LC-ωPBE-D3(BJ)/SMD//B3LYP-D4 predicts that the splitting of the germanium model compound GeH(GeH3)(OH)-GeH3 at the Ge-Ge bond by the NH2O⁻ anion in water (3 further explicit waters, etchant at 1 mol/L, associative path) (remark: this method missed its lab check; no saddle was found, so a constrained structure stands in for it) has a Gibbs energy of the first transition state relative to the separated reactants (Ge-O forms, 25 °C) of 22.7 kJ/mol.

PBEsol ΔSCF on HSE06 geometries predicts that an Al atom (bonded to 4 O at 1.79 to 2.11 Å and 1 N at 1.84 Å; bonded to the added N; 3.6 Å into the amorphous Al2O3 from the interface) at an O vacancy with added N (charge -1; 5.4 Å into the amorphous Al2O3 from the interface) in a stack of amorphous Al2O3 on amorphous InGa3Zn2O8 (remark: atoms' shifts narrowly missed their lab check; one small model of the interface; includes a wider rearrangement of the stack; the frozen core made Al's shifts 12% off in test molecules) has a core-level Al 2p binding-energy shift (relative to the mean line inside the amorphous Al2O3 without the defect) of -0.20 eV, an initial-state part of the Al 2p shift (relative to the mean line inside the amorphous Al2O3 without the defect) of -0.06 eV and a final-state (screening) part of the Al 2p shift (relative to the mean line inside the amorphous Al2O3 without the defect) of -0.14 eV.

optB88-vdW//rev-vdW-DF2 predicts that CH3CHI on Cl-precovered Mo(110) (8.9 Cl/nm²) (1.12 nm² cell) (remark: the same calculation in rev-vdW-DF2 missed its lab check on clean surfaces; the layer rearranges into a higher form than its reference, and a lower one may exist) has a formation energy (against CH4(g), HI(g) and H2(g)) of 2.47 eV.

TASK gives S on Si's site near the interface of SiO2 on Si0.75Ge0.25(001) strained to Si (3.9 Å into the Si0.75Ge0.25 from interface 1) (remark: one site in one model; shallow levels aren't counted) a stable charge with the Fermi level at the VBM of Si0.75Ge0.25 of 1 e and a stable charge with the Fermi level at the CBM of Si0.75Ge0.25 of 0.00 e.

BEEF-vdW on rev-vdW-DF2 geometries gives an ordered monolayer of the thiol C12H10S (R-SH → RS* + H*, R = biphenyl-4-yl, H* on a surface anion) on uncoated AlN(10-10) substrate (remark: not checked against measurements; a small difference, which magnifies errors) a reaction energy per added molecule (on going from 2.59 to 3.24 per nm², negative if favourable) of -4.0 eV and a reaction energy per added molecule (on going from 3.24 to 4.32 per nm², negative if favourable) of -2.3 eV.

HSE predicts that Cr on W's site in free-standing monolayer 2H-WTe2 (remark: the defect holds the carrier little better than the perfect sheet does; such values missed their lab check) has a transition level above valence band (-1/-2) of 1.81 eV, a transition level below conduction band (-1/-2) of -0.28 eV and a transition level relative to the vacuum level (-1/-2) of -3.19 eV.

rev-vdW-DF2 gives the elementary step *CH3CH2CH2CH3 → *CH3CH2CH2CH2 + *H on the Si/Ti-terminated (131) facet of TiSi2 (C54 structure, a < b < c) (remark: not checked against measurements) a reaction energy (each species adsorbed separately) of 0.20 eV.

r²SCAN predicts that an In atom (with a share of the trapped electrons; neighbours O at 2.18, 2.23, 2.24, 2.29 and 2.47 Å; nearest metal In at 2.87 Å; 3.51 Å from the defect) at interstitial H (charge -1; as a hydroxyl; nearest metals Ga at 2.4 Å, In at 2.5 Å, In at 2.7 Å, In at 2.7 Å and In at 2.8 Å) in non-crystalline In-Ga oxide of metal composition In:Ga = 2:1 (remark: such values missed their lab check, which had only other elements; a learned potential made the glass; metals trap two of the electrons, and in HSE06 such forms are almost never as stable as charge +1; the sign means little, as η is near 1) has a quadrupole coupling C_Q of ¹¹⁵In of 196 MHz and a field-gradient asymmetry η of 0.93.

r²SCAN+rVV10 gives wz-GaN:Be,Si with 4.17% Be and 4.17% Si as percentages of all cation sites (stress-free, one quasi-random Ga44Be2Si2N48 cell, uniform polarization reversal through the layered hexagonal structure) a volume per cation site (at the transition state) of 21.80 Å³, a c/a ratio (at the transition state) of 1.443 and a calculated band gap (at the transition state) of 1.99 eV.

harmonic transition-state theory on optB88-vdW//rev-vdW-DF2 gives the reaction AlCpCl* → AlCl* + (Cp)* on Al-terminated NiAl(100) (remark: the same calculation in rev-vdW-DF2 missed its lab check on barriers) a log10 of the backward rate constant in s⁻¹ (300 °C, per site at unit coverages) of -2.7.

LAK ΔSCF on r²SCAN geometries gives the O atom (of those within 4 Å) whose 1s level changes most at an O vacancy (charge 0) in non-crystalline In-Ga oxide of metal composition In:Ga = 1:2 (remark: not checked against measurements; a learned potential made the glass; some sites may ionize in a larger cell; some sites include a lasting rearrangement of the glass) a core-level O 1s binding-energy shift (relative to its element's mean in the defect-free film, mean over 33 sites) of -0.14 eV, a core-level O 1s binding-energy shift (relative to its element's mean in the defect-free film, lowest of 33 sites) of -1.08 eV, a core-level O 1s binding-energy shift (relative to its element's mean in the defect-free film, highest of 33 sites) of 0.84 eV, a scatter (1σ) of the core-level O 1s binding-energy shift (over 33 sites) of 0.49 eV, a core-level O 1s binding-energy shift (relative to its element's mean in the defect-free film, mean over the 4 sites where it's bonded to 3 Ga) of 0.34 eV and a core-level O 1s binding-energy shift (relative to its element's mean in the defect-free film, mean over the 9 sites where it's bonded to 2 In and 1 Ga) of -0.55 eV.

HSE06 ΔSCF on r²SCAN+rVV10 geometries gives an O atom (in C2H3O2; bonded to C; accepting an H bond from O) of reacted acetic acid (split into C2H3O2 (on Ta) and H (on O)) on amorphous Ta2O5 with 4.7 OH per nm² (coverage 0.79 per nm²) (remark: its lab check passed, but had no case like this; one small patch, and a learned potential made the glass; the surface is metastable, as it has a lower form; other products may be lower) a core-level O 1s binding energy (from the vacuum level of the adsorbate-free surface, calibrated to one measured line) of 536.27 eV and a core-level O 1s binding-energy shift (relative to the substrate's own line) of 0.96 eV.

HSE06 on r²SCAN+rVV10 geometries predicts that antipolar orthorhombic (Pbca) ZrO2 with Al on 6.25% of the cation sites and Ta on 6.25% of the cation sites (clamped to the polar phase's (001) plane at -2% biaxial strain, in its own lowest orientation, one quasi-random Zr28Al2Ta2O64 cell) (remark: not checked against measurements) has an energy relative to the polar Pca21 film of 2.0 meV per formula unit.

HSE gives an N vacancy with added F near the interface of Si3N4 on the polar faces of GaN (3.4 Å into the amorphous Si3N4 from interface 1, the Ga face, (0001), of GaN against Si3N4) (remark: one site in one model) a net spin moment (charge state +2) of 0.00 μB, a length of the F atom's shortest bond, to Si (charge state +2) of 1.761 Å and an intrinsic atomic orbital (IAO) charge of the F atom (charge state +2) of -0.43 e.

optB88-vdW on rev-vdW-DF2 geometries gives an ordered monolayer of the amine C6H7N (R-NH2 → RNH2*, R = phenyl) on uncoated RuO2(110) substrate (5.1 molecules per nm², 2 per cell) (remark: not checked against measurements; r2SCAN+rVV10's magnetism here may be an artefact; noisy by about 0.05 eV) a work function of the uncoated surface of 5.75 eV.

r²SCAN+rVV10//rev-vdW-DF2 predicts that the reaction CH3C* → CH3* + C* on Mo/Si-terminated tetragonal MoSi2(110) (remark: the same calculation in rev-vdW-DF2 missed its lab check) has an activation barrier from the adsorbed reactant of 1.91 eV.